First-principles data

ZnCu₂SiSe₃S (space group Cm) by DFT (r2SCAN) => energy above hull 10 meV/atom, cohesive energy 3.59 eV/atom, density 5.02 g/cm³
L12 yttrium trialuminide, mobile holes (h⁺) by r2SCAN with spin–orbit coupling (remark: The undoped crystal's own electrons and holes change the coefficient by 10 μV/K or more up to 10²¹ per cm³ at 300 K, up to 10²¹ at 600 K and up to 10²¹ at 900 K, and the second set's often at heavier doping and lower temperature too. Those values, of which some even have their sign reversed, hang on the overlap, and on giving electrons and holes the same relaxation time. r2SCAN can close a real gap. HSE06 gives these bands no gap) => highest power factor over relaxation time (300 K) 0.0011 ×10¹⁰ W/(m K² s)